B2BaMgS6Sr (space group Cm)
functional: r2SCAN+D3(BJ)
remark: doubtful
hole conductivity effective mass (directional harmonic mean): 0.708 m_e

Ag2Br4Zn (space group I-4)
functional: r2SCAN+SOC
hole conductivity effective mass (directional harmonic mean): 1.377 m_e